Simulation summary

MgGePBi (space group R3m, No. 160) | PBE (remark: doubtful: the k-mesh, or the interpolation on it, may be too coarse) | c 27.94 Å
Sc3Ta3Cd2 intermetallic (space group P-4m2, No. 115), ε_biax = -1% in the (100) plane | PBE | c 8.411 Å | D_calc 9.365 g/cc | nearest-neighbor distance averaged over all atoms 2.965 Å | smallest first-neighbour distance of tantalum 2.912 Å | longest center-to-vertex distance in the Ta coordination polyhedron 3.155 Å | strain perpendicular to the (100) plane 1.053 %